DFT results

amorphous gallium-zinc oxide (1:5 Ga:Zn), Zn atom (bonded to 4 O; to 5 O without the defect; 3.01 Å from the defect) at an O vacancy (charge 0; the missing O was bonded to 4 Zn; nearest metals Zn at 1.5 Å, Zn at 1.7 Å, Zn at 2.4 Å, Zn at 2.9 Å and Zn at 3.0 Å) / r2SCAN (remark: not checked against measurements; a learned potential made the glass; includes a lasting rearrangement of the glass; with the core hole its sign may differ) / initial-state Zn 1s core-level shift (CLS) from the mean Zn binding energy in the defect-free film 0.15 eV / Zn 1s BE shift (initial state only, same atom, defective minus pristine) 0.19 eV
MoO2Cl2 adsorbed on Si(100)-(2×1), with one Br on each dimer atom, coverage 0.85 per nm², intact / r2SCAN+rVV10 (remark: at best metastable, as a reacted form is lower in r2SCAN+rVV10) / shortest nonbonded distance from Mo of the adsorbed species to Br of the substrate surface 3.72 angstrom / largest change in Mo–O bond distance upon adsorption 0.004 angstrom / largest change in Mo–Cl bond distance upon adsorption 0.000 angstrom
single In atom adsorbed at an A-type, square-microfaceted step of Ag(111) / transition-state theory on r2SCAN+rVV10 (remark: this method missed its lab check on barriers; the prefactor is assumed, and may be tenfold off) / per-path rate constant for interlayer exchange down the step at 25 °C 4.5e+08 s⁻¹ / per-path rate constant for interlayer exchange down the step at 100 °C 2.1e+09 s⁻¹ / per-path rate constant for interlayer exchange down the step at 250 °C 1.2e+10 s⁻¹ / per-path rate constant for interlayer exchange down the step at 400 °C 3.1e+10 s⁻¹
clean GaP(110), reaction As2(g) → As2* (adsorption of a growth species), 1.25 nm² cell / rev-vdW-DF2//r2SCAN+rVV10 (remark: not checked against measurements) / ΔE<sub>ads</sub>, negative for binding -1.25 eV
non-crystalline In–Ga–Zn oxide with [In]:[Ga]:[Zn] = 3:1:1, In atom (bonded to 5 O; to 6 O without the defect; 3.31 Å from the defect) at an O vacancy holding two H (charge +2; as one H on metal and a hydroxyl; the missing O was bonded to 4 In; nearest metals In at 2.1 Å, In at 2.5 Å, In at 2.6 Å, In at 3.1 Å and In at 3.7 Å) / LAK on r2SCAN geometries (remark: such values missed their lab check, which had only other elements; a learned potential made the glass) / ¹¹⁵In nuclear quadrupole coupling constant (C_Q) 207 MHz
surface of amorphous HfO<sub>2</sub>, initially bare, where 2.5 O per nm² are each replaced by 2 F, recoil ejection of HfF from the surface, outward-normal kick to the whole HfF group incl. shared ligands, 3 Hf-O, 3 Hf-F and 1 F-Hf bonds to the surface, Hf 2.83 Å below the highest atom, 1.19 nm² cell, 0 K / RPBE on r2SCAN geometries (remark: not checked against measurements; a learned potential made the glass) / energy to remove a neutral HfF fragment to infinity without any relaxation 18.45 eV
vacuum-separated ZrO<sub>2</sub> (111) slab containing 5 cation planes and constructed from the non-centrosymmetric orthorhombic structure (space group Pca2_1), P ∥ c, 4 × (O → 2 F) per face, 46 Å² cell / r2SCAN+rVV10 (remark: not checked against measurements; includes the effect of the field from its faces' net charge) / excess stress per surface in the direction of the 7.17 Å cell edge (positive values tensile) -0.31 N/m / surface excess stress per side of the slab, at right angles to the 7.17 Å cell axis (negative if compressive) 0.30 N/m / per-face excess shear stress magnitude along the 7.17 Å cell vector 0.32 N/m
CH<sub>3</sub>NH<sub>2</sub>(a) → CH<sub>3</sub>(a) + NH<sub>2</sub>(a) at the Al-terminated NiAl(100) surface / RPBE//rev-vdW-DF2 / E<sub>a</sub> from the adsorbed reactant 1.88 eV / transition-state energy relative to the gas-phase reactant 0.94 eV
single Si atom on free-standing 1L h-BN with a 21.8° 5–7 tilt grain boundary and B–B bonds, after relaxation the defect differs on its two sides, one called upper / HSE06-D3(BJ) on r2SCAN+rVV10 geometries (remark: barely checked against measurements) / binding energy E<sub>b</sub> at the lowest-energy site (with respect to the isolated atom, positive for binding) 1.45 eV / lowest-energy-site energy relative to adsorption on the pristine layer -0.67 eV
initially bare α-MoO3(010), after adsorbing 5.4 HCl per nm², reaction HCl(g) → HCl(surface, split or whole), 1.29 nm² cell / RPBE//r2SCAN+rVV10 (remark: not checked against measurements; a rebuilt layer, which a real surface needn't reach; the slab may be too thin) / avg. reaction energy, zero to current coverage -0.12 eV / average reaction energy from 3.1 per nm² to this coverage -0.31 eV
clean (10-10)-oriented AlN surface, F atom (in BF2; bonded to B) of reacted BF3 (split into BF2 (on Al and N) and F (on Al)), areal coverage of 1.08 per square nanometer / HSE06 ΔSCF on r2SCAN+rVV10 geometries (remark: its lab check passed, but had no case like this; other products may be lower) / E<sub>B</sub>(F 1s) (adsorbate-free surface E<sub>vac</sub> = 0, calibrated to one experimental line) 692.50 eV
Cu substituting for Si at the coincidence interface of B20 CoSi(001) with Ta-terminated WC-type TaN(0001), substituting on the most open Si site, one solute atom per 1.54 nm², matched at 8:21 surface cells, rotated by 0°, TaN strained by -0.5% and -1.5% / r2SCAN (remark: not checked against measurements; an idealized interface, with no sites tried inside the TaN; r2SCAN probably overstates its magnetism; the host has moments that may be an artifact; the interface was relaxed in a higher electronic state) / impurity segregation energy with respect to a substitutional lattice site in bulk CoSi (negative if bound) -0.80 eV